With HSE06, we obtain for β-silver metavanadate (space group Cm) a theoretical bandgap energy of 2.84 eV.

With r2SCAN, we obtain for rhombohedral Zr35Ti36NiAl36 (space group R-3m) a ρ_calc of 4.96 g/cm^3, an E_compound − E_competing phases of 52 meV/atom, a cohesive energy of 5.00 eV atom⁻¹ and a N(E_F) of 0.88 per eV per atom.

Calculations on Pt2Mo-type MoNi2 (space group Immm) with the RPA on formation and cohesion (on r2SCAN's orbitals) yield a RPA formation energy of -0.03 eV atom⁻¹ and a RPA atomization energy per atom of 4.98 eV atom⁻¹.

With HSE06, we obtain for CdSO3 (space group P21/c) a theoretical minimum direct band gap of 5.24 eV.

Calculations on Sr (space group Fm-3m) with vdW-DF3-opt2 yield a total magnetic moment per atom of 0.00 Bohr magnetons per atom.

With r2SCAN+rVV10, we obtain for Y2Zn3 (space group Immm) a V/N of 20.8 Å³/atom.

With r2SCAN+rVV10, we obtain for rhombohedral Li5Ca2Zn12 (space group R-3m) a total magnetic moment per atom of 0.00 Bohr magnetons per atom.

With r2SCAN, we obtain for CaCu5-type YNi5 (remark: another defect is cheaper) a lowest antisite pair formation energy of 4.97 eV.

Calculations on tetragonal TaMo2O6 (space group P4_2/mnm) with HSE06 yield a K_HSE06 of 246 GPa, a shear modulus (HSE06) of 82 GPa and a modulus of elasticity (HSE06) of 221 GPa.

Calculations on tetragonal Cd2SiS4 (space group I-4) with r2SCAN+U, scaled to measurement yield a r²SCAN+U emission energy E_em of Mn²⁺ of 2.06 eV.

Calculations on stannite Cu2CdSiTe4 (space group I-42m) with r2SCANh yield a theoretical minimum direct band gap of 1.32 eV, a ρ_calc of 5.78 g/cm^3 and an E_compound − E_competing phases of -4 meV/atom. When Cu2CdSiTe4 (I-42m) is measured, the density is 5.86 g/cm³ (stannite, 300 K, X-ray).

Calculations on β-strontium orthosilicate (space group P2_1/c) with r2SCAN0 yield a theoretical bandgap energy of 7.62 eV.